When the (001) surface of K3NpO4(OH)2·2H2O [P21/c] (ending in O2H over H, from the bulk band edges) is calculated with HSE, the electron affinity (EA) is 3.11 eV. We ran HSE on interstitial In in PrInO3 [Pnma] (remark: 4f levels left out) and found that its E(3+/1+) - E_VBM is 2.86 eV and its E_CBM - E(3+/1+) is 1.34 eV. In experiments on InP (F-43m), the defect level below the conduction band is 7 meV (for Se, donor). When a selenium-on-phosphorus substitution (Se_P) in zinc-blende indium phosphide [F-43m, #216] is calculated with HSE (remark: further charges may be stable), the E_CBM - E(1+/0) is 0.00 eV. When the copper interstitial (Cuᵢ) in sapphire (alumina) (at the chemical potential limit most favorable to the defect) is calculated with r²SCAN with HSE06 band edges, the formation energy with the Fermi level at midgap is 5.90 eV. We ran r²SCAN with HSE06 band edges on a magnesium-on-zinc antisite defect (Mg_Zn) in ordered Mg₀.₅Zn₀.₅Se₀.₅S₀.₅ [R3m, #160] (at the chemical potential limit most favorable to the defect) and found that its E_f(q = 0, EF = E_VBM) is 0.03 eV. We ran r²SCAN on a (0001) slab of bismuth tantalum oxide (BiTa₇O₁₉) [P-6c2, #188] (terminated by half a plane of O over O, from the bulk band edges) and found that its ionisation energy is 9.51 eV. We ran r²SCAN+rVV10 on the (0001) surface of In2Bi [P63/mmc] (ending in half a plane of In over InBi) and found that its directionally averaged tensile surface stress is 0.6 N/m. We ran r²SCAN on the (021) surface of NpSi [Cmcm] (ending in Np over Si) and found that its directionally averaged tensile surface stress is 1.3 N/m.